{"compound": "monoclinic SrPtP₂", "space_group": "P2/m", "system": "lattice fixed to that of SrPtAs₂", "method": "r2SCAN meta-GGA", "theoretical E_gap [eV]": 0.00}
{"compound": "monoclinic Sc₄TiVNi₆", "space_group": "C2/m", "system": "under 10 GPa pressure", "method": "optB86b-vdW", "electronic DOS in a window of about ±0.4 eV centered on the Fermi energy [states/eV per atom]": 0.863}